DFT results

Crystal; Symmetry; Case; Functional; Remark; Result
monoclinic IGZO; No. 10; Ga self-interstitial (Ga_i), row-type Ga/Zn order, net charge +1, at the In position surrounded by 6 O between 2.15 and 2.21 Å away; DFT-r2SCAN; "such values missed their lab check; metastable, as the same atoms form a lower defect"; "initial-state O 1s core-level shift (CLS) in binding energy vs. pristine bulk, mean over 2 atoms 2.3 Å from the defect centre 0.55 eV; O 1s E_B(defective) − E_B(pristine) in the initial-state picture for an atom 2.4 Å from the defect centre 0.55 eV; initial-state O 1s core-level shift (CLS) in binding energy vs. pristine bulk, mean over 2 atoms 2.5 Å from the defect centre 0.33 eV; O 1s E_B(defective) − E_B(pristine) in the initial-state picture for an atom 2.6 Å from the defect centre 0.34 eV; O 1s E_B(defective) − E_B(pristine) in the initial-state picture for an atom 3.1 Å from the defect centre 1.09 eV; O 1s E_B(defective) − E_B(pristine) in the initial-state picture for an atom 3.3 Å from the defect centre 1.00 eV"
silicon nitride wet-etch step in which water, aided by H3PO4, cleaves the Si-N bond of the model cluster Si(NHSiH3)(OH)2-NHSiH3 in aqueous solution; -; plus 3 explicit H2O, etchant conc. 1 M, proceeding associatively; ωB97M-V/SMD//B3LYP-D4; this method missed its lab check; "electronic energy of the pre-reaction complex with respect to the separated reactants -50.6 kJ/mol; electronic energy of transition state 1 (silicon–oxygen bond formation) referenced to the infinitely separated reactants -29.4 kJ/mol; E_el(INT1, adduct) − E_el(separated reactants) -51.1 kJ/mol; ΔE_elec of the H-transfer transition state TS2 vs. separated reactants -46.9 kJ/mol; E_el(INT2, adduct) − E_el(separated reactants) -55.1 kJ/mol; ΔE(TS3, H transfer) relative to isolated reactants -36.1 kJ/mol"
amorphous multicomponent oxide with In, Ga and Zn cations in a mole ratio of 3:1:2; -; "Zn atom (neighbours O at 1.99, 2.05, 2.05 and 2.14 Å; H at 1.82 Å; nearest metal In at 2.74 Å; 1.82 Å from the defect) at interstitial H (charge -1; as H on metal; nearest metals Zn at 1.8 Å, In at 1.9 Å, In at 2.8 Å, Zn at 3.1 Å and Ga at 3.3 Å)"; LAK ΔSCF on r2SCAN geometries; "not checked against measurements; a learned potential made the glass; usually not the lowest form at this charge; without the cell's charged background, about 0.2 eV higher per unit of positive charge"; XPS chemical shift ΔE_b of the Zn 2p level relative to its mean in the defect-free film -0.16 eV
F⁻ formation from gaseous HfF2Cl by electron-induced ion-pair dissociation, leaving HfFCl⁺; -; -; PBE0-D3(BJ)//ωB97X-D3(BJ); not checked against measurements; thermodynamic energy threshold E_thr at 0 K 11.00 eV
MoOBr* → MoBr* + O* on Si-terminated tetragonal MoSi2(112) with 12.1 O/nm² preadsorbed; -; surface cell area 1.24 nm²; harmonic transition-state theory on RPBE//rev-vdW-DF2; "the surface itself rearranges; the layer rearranges into a higher form than its reference, and a lower one may exist; the layer has a lower arrangement that the search missed; the barrier may be too high, as the path starts above the reactants' lowest state; may include a further rebuilding of the surface; may be too fast, as any rise to the separated fragments isn't counted"; "log10 of the forward rate constant in s⁻¹ at 200 °C -12.7; log10 of the forward rate constant in s⁻¹ at 300 °C -8.2; log10 of the forward rate constant in s⁻¹ at 400 °C -5.1"
AlN(10-10) with full NH2 coverage of the surface Al sites and full H coverage of the surface N sites (one per site); -; reaction N-H* + MoO2Cl2 → N-MoO2Cl* + HCl (first ligand exchange), 0.93 nm² surface cell; HSE06-D3(BJ)//r2SCAN+rVV10; not checked against measurements; "E_ads of the unreacted molecule (negative = bound) -1.83 eV; reaction energy from separated reactants to separated products -0.43 eV; reaction energy from separated reactants to separated products, best site found -0.72 eV; E_rxn with the gaseous product still adsorbed, relative to the separated reactants -1.78 eV; ΔE_des of the gaseous product 1.35 eV"
bare Cu(111); -; "reaction [C4H4N]* + HfCp(NMe2)3 → NMe2* + [C4H4N]Hf(C5H5)(NMe2)2* (HfCp(NMe2)3 = (cyclopentadienyl)tris(dimethylamido)hafnium) at a full inhibitor layer of pyrrole (bound by pyrrole → C4H4N* + ½ H2; 4.0 per nm²), less one molecule per cell,, 1.48 nm² cell, gas at 10 Pa"; transition-state theory on r2SCAN+rVV10; "not checked against measurements; from a constrained structure, not a true saddle; with estimated vibrations"; "log10 of the attempt frequency for reaction from the adsorbed state in s⁻¹ at 250 °C 12.7; log10 of the forward rate constant from the adsorbed state (s⁻¹) at 250 °C 4.6"
wurtzite GaN doped with 33.3% Gd on the cation sites; -; (0001) film, -3% biaxial strain, one Ga32Gd16N48 SQS, single-domain; DFT (LDA); not checked against measurements; "elastic constant C11 221 GPa; elastic constant C12 125 GPa; elastic constant C13 127 GPa; elastic constant C33 276 GPa; elastic constant C44 36 GPa"
hydroxylated wurtzite ZnO(0001) (5.6 bridging OH/nm²); -; tetrakis(dimethylamido)hafnium adsorbed, 1.08 nm² supercell; transition-state theory on rev-vdW-DF2//r2SCAN+rVV10; "not checked against measurements; includes a rearrangement of the surface; the polar slab has an unscreened field"; "Arrhenius activation energy E_a,des for desorption of the intact molecule, T = 250 °C 2.73 eV; log10 of the rate constant for non-dissociative desorption in s⁻¹ at 150 °C -8.8; log10 of the rate constant for non-dissociative desorption in s⁻¹ at 250 °C -2.5; log10 of the rate constant for non-dissociative desorption in s⁻¹ at 350 °C 1.7; log10 of the rate constant for non-dissociative desorption in s⁻¹ at 450 °C 4.7"
bare beta-Ga2O3(010); -; ligand transfer O* + NbF5 → O-NbF4* + F*, which hands F to a top Ga atom (originally bonded to 3 O), 1.37 nm² surface cell; r2SCAN+rVV10; "not checked against measurements; the surface is metastable, as it has a lower form"; reaction energy relative to the separated reactants -4.43 eV
bare Mo(110); -; "reaction Hf(NEtMe)4 → C12H31HfN4* + H* (by C-H scission; Hf(NEtMe)4 = tetrakis(ethylmethylamido)hafnium), 1.12 nm² cell, gas at 10 Pa"; transition-state theory on r2SCAN+rVV10; "this method missed its lab check on sticking probabilities; crowded by its periodic images"; "log10(r_net / s⁻¹) per site at 150 °C, competing reactions neglected 4.1; log10(r_net / s⁻¹) per site at 250 °C, competing reactions neglected 4.1; log10(r_net / s⁻¹) per site at 350 °C, competing reactions neglected 4.0; log10(r_net / s⁻¹) per site at 450 °C, competing reactions neglected 4.0"
gaseous WFCl3⁺; -; doublet, cation of: trichlorofluorotungsten; ωB97X-D3(BJ); -; "r(W-F) 1.802 Å; W(center)–Cl(ligand) distance 2.174 Å; smallest angle between two W–Cl bonds at the same W atom 106 °; largest Cl–W–Cl bond angle 111 °; smallest ∠(Cl–W–F) 106 °; maximum bond angle θ(Cl-W-F) 123 °"
dried amorphous SiO2, with strained, exposed Si and 1.4 free OH per nm²; -; O atom (bonded to C and Si, and to Si of the surface) of intact adsorbed SiMe3(OMe), coverage 0.69 per nm²; r2SCAN on r2SCAN+rVV10 geometries; "one small patch, and a learned potential made the glass; the surface is metastable, as it has a lower form"; "net Bader charge of the oxygen atom in the ground state -1.44 e; O Bader charge (core-hole state, incl. hole charge) -0.85 e; number of electrons gained by the adsorbate on core-hole formation from Bader analysis, which overestimates the charge transfer 0.13"
SiI3OC(CH3)(CHC(CH3)(O)) adsorbed on the Si termination of IrSi(011) (unit cell with b < a < c); -; -; optB88-vdW//rev-vdW-DF2; "the same calculation in rev-vdW-DF2 missed its lab check; a lower, chelated state may have been missed"; "adsorption energy ΔE_ads (exothermic negative) -2.63 eV; formation energy w.r.t. CH4(g), H2O(g), SiH4(g), HI(g) and H2(g) 0.06 eV"
cubic titanium mononitride; No. 225; step B, running along a close-packed row and exposing a triangular microfacet, on the nitrogen-terminated (111) surface, single-height unreconstructed steps separated by 11.2 Å terraces on (553), edge termination ranked second in stability by PBEsol at the centre of the chemical potential window, lowest coordination number 2 on N, surplus of 0.33 N atoms per period with respect to bulk and terraces; DFT-PBEsol; may include a rearrangement that the flat terrace's cell can't make; decrease in step formation energy per step period upon structural relaxation 176 meV
missing oxygen atom in amorphous In-Ga oxide with an In-to-Ga atomic ratio of 1:2; -; per-site values, averaged; HSE06 (relaxed in HSE06); "a learned potential made the glass; not checked against measurements; only 15 of 32 sites gave a value; in r2SCAN it would probably ionise first at most sites; a larger cell would probably lower r2SCAN's barrier at most sites"; minimum single-hop barrier for vacancy migration, q = 0 1.63 eV